crystal; space group; functional; mean distance from Ag to its 5 nearest neighbours [Å]
CaMgAgAuZn; No. 20; r²SCAN; 2.712